Computed values

- AgRa2ReS4O2 [I4/mmm]: DFT-PBEsol E_f -1.2 eV atom⁻¹
- Pt₂PdSe₆ [#162]: rev-vdW-DF2 E_f -0.4 eV atom⁻¹
- CaNiGa₄ [#51]: PET-OMat-S (machine-learned potential) E_f -0.4 eV atom⁻¹
- In₃P₂As [#31]: DFT-r2SCAN E_f -0.4 eV atom⁻¹
- Ca₂FeO₃Br [#129]: BEEF-vdW (remark: not the ground state; doubtful: it includes the strain energy of another functional's geometry) E_f -2.3 eV atom⁻¹
- SrCaMg₈Ge₆ [#139]: DFT-PBEsol E_f -0.4 eV atom⁻¹
- HfTi3Cr3N7 [R3m]: DFT-r2SCAN (remark: doubtful: it includes the strain energy of another functional's geometry) E_f -1.4 eV atom⁻¹
- Sc₆BiO₁₂ [#148]: r²SCAN+D3(BJ)-ATM E_f -3.2 eV atom⁻¹
- Ca₂NH (dicalcium nitride hydride) [#227]: DFT-r2SCAN E_f -1.0 eV atom⁻¹
- Mg3Cd3La8Ge2 [I4/mmm]: DFT-HSE06 (remark: doubtful: it includes the strain energy of another functional's geometry) E_f -0.4 eV atom⁻¹
- Ge₃Si₂C [#8]: MS2 (remark: doubtful: it includes the strain energy of another functional's geometry) E_f 0.3 eV atom⁻¹
- Mg3Cd3SSe5 [Cm]: SevenNet-0 (machine-learned potential) E_f -0.9 eV atom⁻¹
- Pt₃Ni₄ [#71]: OFR2 (remark: doubtful: it includes the strain energy of another functional's geometry) E_f -0.1 eV atom⁻¹
- Zr₃ZnO [#63]: DFT-HSE06 (remark: doubtful: it includes the strain energy of another functional's geometry) E_f -1.3 eV atom⁻¹
- TaVWSi₆ [#42]: DFT-r2SCAN E_f -0.3 eV atom⁻¹
- W₂STe₃ [#6], 2D form, 1 layer: PET-OMAD-S (machine-learned potential) (remark: doubtful: it includes the strain energy of another functional's geometry) E_f -0.2 eV atom⁻¹
- Cs₄Sn₂Br₃ClI₄ [#12]: DFT-r2SCAN E_f -1.6 eV atom⁻¹
- Sr₁₂Ag₃Pt [#148]: MACE-MPA-0 (machine-learned potential) E_f -0.2 eV atom⁻¹
- Cu2SiS3 [Imm2]: DFT-r2SCAN E_f -0.6 eV atom⁻¹
- ScHfN₂ [#123]: DFT-PBEsol E_f -2.1 eV atom⁻¹
- Na₂CdSTe [#156]: MS-PBEl (remark: doubtful: it includes the strain energy of another functional's geometry) E_f -0.9 eV atom⁻¹
- YSc₃Sb₃Te [#38]: DFT-r2SCAN E_f -1.3 eV atom⁻¹
- MgHgTe2 [Pmn21]: DFT-HSE06 E_f -0.7 eV atom⁻¹
- Ti₃Mo₂C₅ [#12]: DFT-r2SCAN E_f -0.7 eV atom⁻¹
- Y₁₀Ga₃As₃ [#189]: DFT-r2SCAN E_f -1.0 eV atom⁻¹
- Nb₂ReWSe₈ [#8]: rVV10 E_f -0.6 eV atom⁻¹
- Ag₂CdGeSe₂Te₂ [#42]: DFT-r2SCAN E_f -0.3 eV atom⁻¹
- NiSn₂ [#62]: r²SCAN+rVV10 E_f -0.1 eV atom⁻¹
- Ta₂NbRu [#225]: r²SCAN-L (remark: doubtful: it includes the strain energy of another functional's geometry) E_f -0.3 eV atom⁻¹
- LaRhSi2 [P21/m]: DFT-HSE06 (remark: doubtful: it includes the strain energy of another functional's geometry) E_f -1.1 eV atom⁻¹
- Ta6NbCo6 [R-3m]: SCAN+rVV10 (remark: doubtful: it includes the strain energy of another functional's geometry) E_f -0.2 eV atom⁻¹
- Sr₅Si₄ [#12]: MACE-MPA-0 (machine-learned potential) E_f -0.4 eV atom⁻¹